First-principles data

Task: estimate the DFT-r2SCAN result for tetragonal ScRhPd2 (P4/mmm, no. 123).
Answer: CIELAB lightness L* 76, a* (CIELAB colour) 0.00, CIE b* -11 and chroma C* 11

Q: What does DFT-r2SCAN give for orthorhombic ScMg2Al (Pmmm, no. 47)?
A: The wavelength of the reflectance dip is 390 nm and the minimum reflectance of the dip is 50 %.